Simulation summary

Formula; Case; Method; Remark; Result
low-cristobalite SiO₂(101) (single-silanol coverage: 4.9 nm⁻²); band of the torsion of OH bonded to Si (one mode per cell) at the reacting site after the step O-SiMe3* + SiH(NMe2)3 → O-SiH(NMe2)2* + SiMe3(NMe2) (earlier: SiMe3(NMe2) binds at O-H and loses NMe2 as HNMe2), cell area 1.6 nm²; r2SCAN+rVV10; "such values missed their lab check in r2SCAN+rVV10; the product may have lower forms"; harmonic normal-mode frequency 1011 cm^-1
(100) silicon with a 2×1 dimer reconstruction and every dimer atom singly Br-terminated; etch step (*Si)2(*SiBr)SiBr + H2O(g) → (*Si)2SiBr(OH) + *SiHBr (H2O breaking the Si-Si dimer bond), 1.18 nm² surface cell; RPBE//r2SCAN+rVV10; r2SCAN+rVV10 missed its lab check on barriers; "activation barrier relative to the adsorbed reactants 1.94 eV; overall activation energy (maximum energy increase from any state to any subsequent state) 2.35 eV"
interstitial O near the interface of Al2O3 on Si(001); 0.6 Å into the Si from interface 2, the lower (001) face of Si against Al2O3, bonded to 2 Si at charge 0, bonded to 2 Al at charge -2; HSE06; "one site in one model; one charge is only metastable; not converged with the cell's size; its depth differs with its charge; this method missed its lab check"; "Fermi energy relative to the Si VBM at which charge states 0 and -1 are equally stable 2.09 eV; (0/-1) charge transition level below the CBM of Si -0.97 eV; 0/-1 CTL referenced to the VBM of amorphous Al₂O₃ 5.52 eV; E_CBM(a-Al₂O₃) − ε(0/-1) -0.08 eV; Fermi energy relative to the Si VBM at which charge states 0 and -2 are equally stable 1.33 eV; (0/-2) charge transition level below the CBM of Si -0.20 eV"
intermediate structure in the gas-phase conversion of W(CO)₅ and GeH₄ into WH(GeH₃)(CO)₅ by oxidative addition; spin multiplicity 1, containing both the breaking and the forming bonds; PW6B95-D3(BJ)//ωB97X-D3(BJ); not checked against measurements; enthalpy relative to the separated reactants at 298 K -88.1 kJ mol⁻¹